When V4Al5 in I4/mmm, no. 139 is calculated with r²SCAN, the imaginary part of the dielectric constant due to interband transitions at 3 eV is 21 and the imaginary part of the dielectric constant due to interband transitions at 5 eV is 11. We ran r²SCAN on PdAgAuBi in F-43m, no. 216 and found that its nearest-neighbour bond length d(Ag–Au) is 2.93 Å and its nearest-neighbour bond length d(Pd–Bi) is 2.93 Å. We ran r²SCAN on Mn3Fe in Pmm2, no. 25 and found that its partial DOS of Mn 3d states at E_F per eV and Mn atom is 0.47 and its partial DOS of Fe 3d states at E_F per eV and Fe atom is 0.48. When BaAu3Ga in P4/nmm is calculated with r²SCAN, the volume-specific absorption cross-section σ_abs/V of a small sphere in H₂O (400–700 nm) is 21 μm²/μm³ and the volume-specific absorption cross-section σ_abs/V of a small sphere in H₂O (700–1350 nm) is 7.9 μm²/μm³.